{"compound": "Ti4C2BiS", "space_group": "P-6m2, no. 187", "method": "r2SCAN", "imaginary part of the interband dielectric function at 3 eV": 12, "imaginary part of the interband dielectric function at 5 eV": 13}